Simulation summary

rhombohedral LaPtPdIn (R3m)
functional: r²SCAN
cell parameter a: 4.646 Å
cell length c: 14.35 Å

CaF2-type PtAl₂, vanadium substituting for Pt, 1-in-8 replacement
functional: r²SCAN
cell parameter a: 5.943 Å
⟨dNN⟩ (dopant site, 8-fold coordination): 2.711 Å
change in cell volume per atom: 1.998 %

Sr2CdO3 (P-3m1)
functional: DFT-LDA
remark: doubtful: it includes the strain energy of another functional's geometry
formation energy from the elements: -2.5 eV/atom

(0001)-oriented hexagonal Mg₂RuIn surface (P6₃/mmc), 4.2 Å thick film
functional: HSE
E_vac − EF: 3.4 eV

rhombohedral Pt₂AgCu₄ (R3m)
functional: r2SCAN+D3(BJ)
electronic DOS in a window of about ±0.2 eV centered on the Fermi energy: 0.336 states/eV per atom

(100)-oriented monoclinic Sc₂Cr₂CSi₂ surface (C2/m), 8.5 Å thick film
functional: GGA-PBEsol
E_vac − EF: 3.7 eV

W4MoS10 (R3m), P substituting for S (site 5 of 10), 1 in 30
functional: optPBE-vdW
remark: doubtful
calculated largest Eg near the Fermi energy: 0.466 eV

Sc2V2O7 (C2/m), (010) surface, 4.4 Å film
functional: r²SCAN
E_vac − E_CBM: 2.7 eV

Nb3W2Mo4 (P-3m1)
functional: PET-MAD-S 1.6 (machine-learned potential)
bulk elastic modulus: 172 GPa

(100)-oriented monoclinic SrTeF₆ surface (C2/m), 8.9 Å thick film
functional: SevenNet-0 (machine-learned potential)
surface energy σ: 0.1 J m⁻²

tetragonal Ir₄Co (I4/m)
functional: DFT-LDA
magnetic moment: 0.1 μB per atom

tetragonal Hf₂FeIr (P4/mmm), neutral Fe-on-Ir antisite defect (FeIr), 32-atom cell, μi = μi(pure element)
functional: GGA-PBEsol
E_form: 1.2 eV

(11-20)-oriented rhombohedral RbPdF₆ surface (R-3m), 11.6 Å thick film
functional: HSE
remark: doubtful: it includes the strain energy of another functional's geometry
surface energy σ: 0.0 J m⁻²

Pd3AgCu2 (P4/mmm), neutral H interstitial, 24-atom cell, from the pure elements
functional: rev-vdW-DF2
remark: doubtful: it includes the strain energy of another functional's geometry
E_form: 0.0 eV

Co3PdNi2 (P4/mmm)
functional: PBEsol+DMFT
maximum long-time d-shell magnetic moment in the paramagnetic phase: 1.484 μB
highest instantaneous on-site magnetic moment of the d electrons: 1.827 μB
mass enhancement m*/m: 3.764

tetragonal BaYSe₂H (P4/mmm)
functional: PET-OMAD-S (machine-learned potential)
volume per atom: 26 Å^3/atom